Simulation summary

CsCd(NO₂)₃ (space group R3) / r²SCAN (remark: signs depend on the cell's orientation) / piezoelectric polarisation per unit strain, e11 0.09 C/m2 / piezoelectric polarisation per unit strain, e14 0.01 C/m2 / piezoelectric polarisation per unit strain, e15 -0.01 C/m2 / piezoelectric polarisation per unit strain, e22 0.01 C/m2 / piezoelectric polarisation per unit strain, e31 -0.05 C/m2 / piezoelectric polarisation per unit strain, e33 0.00 C/m2
BaCaZnBi₂ (space group Cmc2₁), at 300 K / r2SCAN+rVV10 / phonon thermal conductivity in the a direction inside one 100 nm grain 1.5 W/m-K / single-grain lattice thermal conductivity κl (b axis, 100 nm grain) 1.1 W/m-K / c-axis lattice thermal conductivity of a single 100 nm grain 0.90 W/m-K
CsC₄O₃N₂H₄I (space group P1̄), n-type carriers / HSE06 + SOC (remark: The electrons are so heavy that they may hop rather than move in bands, which the calculation assumes) / S (900 K, doping 1e+18 cm⁻³) -751 uV/K / S (900 K, doping 1e+19 cm⁻³) -553 uV/K / S (900 K, doping 1e+20 cm⁻³) -354 uV/K / S (900 K, doping 1e+21 cm⁻³) -149 uV/K
Ba₄Ta₂WO₁₂ (space group R3m) / r²SCAN (remark: signs depend on the cell's orientation) / linear electrooptic coefficient r51 (electronic only) -0.42 pm/V / linear electrooptic coefficient r22 (electronic only) -0.31 pm/V / linear electrooptic coefficient r13 (electronic only) -0.38 pm/V / linear electrooptic coefficient r33 (electronic only) 0.44 pm/V
ZnSn(BO3)2 (space group R-3) / r²SCAN (remark: without LO-TO splitting) / ω_max(Γ) 1242 cm^-1
Sr4BiO7 (space group P21) / r²SCAN / V/N 16 Å³ per atom
HfTa₂C₃ (space group Immm) / r²SCAN / density of states at the Fermi level with spin-orbit coupling 0.26 per eV per atom / atomisation energy per atom including spin-orbit effects 8.16 eV/atom
K2MnS2 (space group Ibam), at 300 K / r2SCAN+rVV10 / phonon thermal conductivity 2.0 W/m-K / lattice thermal conductivity κ_pure of isotopically pure material 2.0 W/m-K / lattice thermal conductivity at a grain size of 100 nm 1.6 W/m-K / thermal diffusivity α (lattice only) 1.3 mm²/s / CV per unit volume 1.49 MJ/(m³ K) / Cv-weighted anharmonic phonon linewidth as % of frequency 3.0
K₅Li₂EuF₁₀ (space group Pnma), at 300 K / r²SCAN / phonon thermal conductivity 1.0 W/m-K / lattice thermal conductivity κ_pure of isotopically pure material 1.0 W/m-K / lattice thermal conductivity at a grain size of 100 nm 0.98 W/m-K / thermal diffusivity α (lattice only) 0.42 mm²/s / CV per unit volume 2.46 MJ/(m³ K) / Cv-weighted anharmonic phonon linewidth as % of frequency 5.5
Cu₂MgSiS₄ (space group Pmn2₁) / r²SCAN / % change in a per 1% change in cell volume 0.32 / per cent change in b-axis length for a unit-cell volume change of 1 per cent 0.39 / percentage change in lattice constant c for a volume change of 1% 0.30
Cs3VO(CO3)(O2)2 (space group Cm) / r²SCAN / mean Cs on-site force constant 36 N/m / mean V on-site force constant 699 N/m / mean C on-site force constant 882 N/m / mean O on-site force constant 294 N/m
HgCdSeS (space group R3m) / HSE06 + SOC / intrinsic Seebeck coefficient along the a axis at room temperature -553 uV/K / intrinsic Seebeck coefficient along the a axis at 600 K -325 uV/K / intrinsic Seebeck coefficient along the a axis at 900 K -223 uV/K / Seebeck coefficient along c at zero doping and T = 300 K -978 uV/K / Seebeck coefficient along c at zero doping and T = 600 K -515 uV/K / Seebeck coefficient along c at zero doping and T = 900 K -359 uV/K
Y₂FeRuO₇ (space group Imma) / r2SCAN+U (remark: may be too low, without LO-TO splitting) / high-frequency edge of the phonon DOS 763 cm^-1
ordered Mg₀.₅Hg₀.₅Te (space group P3m1) / r2SCAN+rVV10 / √⟨u_c²⟩ of Mg at 298 K 0.153 Å / root-mean-square displacement of magnesium perpendicular to the c axis at 298 K 0.151 Å / √⟨u_c²⟩ of Hg at 298 K 0.192 Å / root-mean-square displacement of mercury perpendicular to the c axis at 298 K 0.198 Å / √⟨u_c²⟩ of Te at 298 K 0.142 Å / root-mean-square displacement of tellurium perpendicular to the c axis at 298 K 0.147 Å
alpha-Pb₃V₂O₈ / r²SCAN / average phonon frequency of the Pb atoms 67 cm^-1 / average phonon frequency of the V atoms 408 cm^-1 / average phonon frequency of the O atoms 386 cm^-1
Mg₂Co₃O₈ (space group P6₃mc), at 300 K / r2SCAN+U / median MFP of heat-carrying phonons 76 nm / median group velocity of heat-carrying phonons 4.2 km/s / median relaxation time of heat-carrying phonons 15 ps